Crystal & Space group & Method & Result \\
\hline
Y$_3$Ga$_{12}$Al & P4/mmm & r²SCAN & resistivity–mean free path product along the worst axis 19.4 ×10⁻¹⁶ Ω m² \\
LiCl$_2$F$_8$ & C2/c & r²SCAN+rVV10 & resistivity–mean free path product along the worst axis 143 ×10⁻¹⁶ Ω m²; transport spin polarisation -100 % \\
Sc$_5$Sb$_3$N & P6$_3$/mcm & r²SCAN & resistivity–mean free path product along the worst axis 33.3 ×10⁻¹⁶ Ω m²; transport spin polarisation 13 % \\
Cr$_5$C$_2$ & C2/c & r²SCAN & resistivity–mean free path product along the worst axis 19.8 ×10⁻¹⁶ Ω m²; transport spin polarisation 16 % \\
As$_4$Te$_3$ & R-3m & r²SCAN+rVV10 & resistivity–mean free path product along the worst axis 535 ×10⁻¹⁶ Ω m² \\
SnBiAs$_2$ & R-3m & r²SCAN+rVV10 & resistivity–mean free path product along the worst axis 11.0 ×10⁻¹⁶ Ω m² \\
Y6SnSe3S2 & C2/m & r²SCAN & resistivity–mean free path product along the worst axis 40.0 ×10⁻¹⁶ Ω m² \\
LaNiGa$_2$ & R-3m & r²SCAN & resistivity–mean free path product along the worst axis 28.7 ×10⁻¹⁶ Ω m² \\